- free-standing Hf₀.₅Zr₀.₅O₂ slab (parent phase: monoclinic P21/c, orientation: (1̄11), cation layers: 6), Hf and Zr in alternate planes, with 2 H2O taken up on each face, doped with 1 Ge for Hf per 44 Å² cell, dopants in the second cation layer at the face with the higher vacuum level before doping: LDA on r²SCAN+rVV10 geometries (remark: not checked against measurements) E_sol (from rutile GeO₂, releasing m-HfO₂) 0.937 eV per Ge
- free-standing ZrO₂ slab (parent phase: monoclinic P21/c, orientation: (1̄11), cation layers: 6), with 2 H2O taken up on each face, doped with 1 Ge for Zr per 44 Å² cell, dopants in the outermost cation layer: one-shot HSE06 on r²SCAN+rVV10 orbitals and geometries (remark: not checked against measurements) E_sol (from rutile GeO₂, releasing m-ZrO₂) 0.444 eV per Ge